{"compound": "amorphous HfO2 at 6.7 OH·nm⁻² bearing the O-Ru(EtCp)* species left when Ru(EtCp)(dmpd) reacts with O-H* and loses its dmpd ligand as Hdmpd", "system": "reaction Ru(EtCp)* + H2 → RuH* + EtCpH, 1.19 nm² cell, gas at 10 Pa", "method": "transition-state theory on HSE06-D3(BJ)//r2SCAN+rVV10", "remark": "not checked against measurements; from a constrained structure, not a true saddle; one patch of a glass that a learned potential made; the reference surface relaxed to a lower form; with estimated vibrations", "log10 of the net rate per site in s⁻¹ at 150 °C, ignoring competing reactions": -30.5, "log10 of the net rate per site in s⁻¹ at 250 °C, ignoring competing reactions": -23.2, "log10 of the net rate per site in s⁻¹ at 350 °C, ignoring competing reactions": -18.2, "log10 of the net rate per site in s⁻¹ at 450 °C, ignoring competing reactions": -14.7}
{"compound": "TiN(111), with a full layer of O in the places of the next N, and H on one O in three, carrying the product of Ru(chd)(CO)3 → Ru(chd)(CO)2* + CO", "system": "reaction Ru(chd)(CO)2* + H2 → Ru(chd)(CO)2(H2) (which leaves the surface), 0.93 nm² cell, gas at 10 Pa", "method": "transition-state theory on r2SCAN+rVV10", "remark": "not checked against measurements", "activation energy for reaction out of the adsorbed state from the Arrhenius equation at 250 °C [eV]": 0.56, "log10 of the first-order pre-exponential factor for reaction of the adsorbed species in s⁻¹ at 250 °C": 11.8, "log10 of the surface reaction rate constant relative to the adsorbed state, k in s⁻¹, T = 250 °C": 6.3, "log10 of the reverse rate constant in s⁻¹ at 250 °C": 8.0, "Arrhenius desorption energy E_des of the gaseous product, T = 250 °C [eV]": 0.68, "log10(A_des / s⁻¹) for the gaseous product at 250 °C": 17.6}
{"compound": "methylated amorphous SiO2 (a model of SiOCH), with 2.8 Si-CH3 and 1.4 OH per nm²", "system": "reaction O-H* + Ru(EtCp)(dmpd) → O-Ru(EtCp)* + Hdmpd (Ru(EtCp)(dmpd) = (2,4-dimethylpentadienyl)(ethylcyclopentadienyl)ruthenium) at a full inhibitor layer of butylphosphonic acid (bound by BuPO3H2 + OH* → PC4H10O3* + H2O; 0.7 per nm²), 1.45 nm² cell, gas at 10 Pa", "method": "transition-state theory on rev-vdW-DF2//r2SCAN+rVV10", "remark": "not checked against measurements; from a constrained structure, not a true saddle; one patch of a glass that a learned potential made; the slab may have a lower form; the top may be a constrained point on the way into the layer; with estimated vibrations", "log10 of the surface reaction rate constant relative to the adsorbed state, k in s⁻¹, T = 250 °C": -6.1}
{"compound": "bare W(110)", "system": "reaction [C3H5O]* + Hf(NMe2)4 → NMe2* + [C3H5O]Hf(NMe2)3 (Hf(NMe2)4 = tetrakis(dimethylamido)hafnium) at a full inhibitor layer of acetone (bound by acetone → C3H5O* + ½ H2; 4.7 per nm²), 1.48 nm² cell, gas at 10 Pa", "method": "transition-state theory on r2SCAN+rVV10", "remark": "not checked against measurements; with estimated vibrations", "activation energy for reaction out of the adsorbed state from the Arrhenius equation at 250 °C [eV]": 1.72, "log10 of the first-order pre-exponential factor for reaction of the adsorbed species in s⁻¹ at 250 °C": 8.5, "log10 of the surface reaction rate constant relative to the adsorbed state, k in s⁻¹, T = 250 °C": -8.1, "log10 of the reverse rate constant in s⁻¹ at 250 °C": 0.0, "Arrhenius desorption energy E_des of the gaseous product, T = 250 °C [eV]": 1.03, "log10(A_des / s⁻¹) for the gaseous product at 250 °C": 22.9}